Computed values

Crystal; Space group; Case; Theory; Remark; Calculated direct band gap [eV]; measured
TiCl2; R3m; sheet, 4 layers; rVV10; -; 0.952; -
Na2 O4 P1 Tl1(100) surface; I-42m, tetragonal; d_slab = 5.6 Å; DFT-PBEsol; -; 3.180; -
Li2 Se2 Sr1(11-20) surface; P-3m1, trigonal; d_slab = 6.4 Å; DFT-HSE06; -; 3.288; -
Br4 Ca1 Li2; C2/m, monoclinic; -; DFT-r2SCAN; -; 5.408; -
ordered Cd0.2Hg0.8Te(100) surface; Imm2, orthorhombic; d_slab = 4.6 Å; DFT-HSE06; -; 2.074; bulk Cd0.2Hg0.8Te (alloy, F-43m): band gap = 0.16 eV (298 K, optical absorption)
Ag1 Cs3 K2 Sb2(11-20) surface; R-3m, rhombohedral; d_slab = 9.3 Å; DFT-HSE06; -; 0.626; -
Al1 Cl1 Hg1 S1(11-20) surface; P3m1, trigonal; d_slab = 3.6 Å; r2SCAN+D3(BJ)-ATM; -; 2.604; -
Hg1 Se3 Zn2(010) surface; Cc, monoclinic; d_slab = 12.3 Å; HSE03; -; 1.776; -
As3 Ga1 In4 P2(100) surface; C2, monoclinic; d_slab = 9.3 Å; DFT-HSE06; -; 1.633; -
Bi1 Ga1 Hf2 Pt2; I-42d, tetragonal; -; WC; -; 0.804; -
Ga1 O1(010) surface; Immm, orthorhombic; d_slab = 4.0 Å; PBEsol+D3; -; 2.523; -
Cl1 Cs1 O3(11-20) surface; R3m, rhombohedral; d_slab = 9.5 Å; HSE06@PBE; -; 6.914; -
Ba3 Mo1 O6(010) surface; C2/m, monoclinic; d_slab = 12.1 Å; HISS; doubtful: the cells may differ in a second way, such as a distortion that only some of them made, so their differences needn't come from the stated change; 4.479; -
B2 Ba2 Cd1 O6; C2/m, monoclinic; -; HSE03; -; 4.721; -
C1 Ge8 Sn1(11-20) surface; R3m, rhombohedral; d_slab = 3.9 Å; DFT-HSE06; doubtful; 0.305; -
Mg1 S4 Te1 Zn4(11-20) surface; R3m, rhombohedral; d_slab = 5.9 Å; OFR2; -; 2.333; -
As1 Cd1 Ge1 P1(010) surface; Cc, monoclinic; d_slab = 12.4 Å; HSEsol; -; 1.639; -
Ag2 Ge1 Mg1 Te4(100) surface; I-42m, tetragonal; d_slab = 15.8 Å; mBEEF; -; 0.509; -
Cl2 H2 Mg1 O1(100) surface; Pnma, orthorhombic; d_slab = 13.2 Å; N12-SX; -; 6.436; -
As2 Cs1 Na1 Pt1(100) surface; Cmcm, orthorhombic; d_slab = 13.6 Å; HISS; -; 1.465; -
Pb6 Se5 Te1(10-10) surface; P-3m1, trigonal; d_slab = 7.5 Å; HSEsol; -; 1.474; -
ordered In0.5Ga0.5P(110) surface; Pmc21, orthorhombic; d_slab = 10.3 Å; HSE12s; -; 2.083; bulk In0.5Ga0.5P (alloy, F-43m): band gap = 1.98 eV
H2 S1 Se1 Y2(11-20) surface; P-3m1, trigonal; d_slab = 5.6 Å; DFT-PBEsol; -; 1.478; -
Cd4 Hg1 S3 Se2(010) surface; Imm2, orthorhombic; d_slab = 10.5 Å; TM; -; 1.226; -